Calculated properties

a Pca2_1 ZrO2 (100) slab in vacuum (6 cation layers) (gallium substituted for zirconium in the second cation layer, 2 Ga and 1 oxygen vacancy per 51 Å² (1×2) cell, bare surfaces, polar axis along c) was studied in LDA on r2SCAN+rVV10 geometries (remark: the same calculation in r2SCAN+rVV10 missed its lab check; includes the doped film's leaving its phase; the doped film is only metastable with the dopants in the middle), where its energy change on moving Ga from the film's middle to the site, negative if favorable equals -0.701 eV per Ga.